Calculated properties

PET-MAD-S 1.6 (machine-learned potential) gives BaMgAuAg intermetallic (R3m, no. 160) a volume of 28 Å³ per atom.
HSE06 hybrid DFT predicts that Mg4HgSeTe4 (Imm2, no. 44) has a volume of 33 Å³ per atom.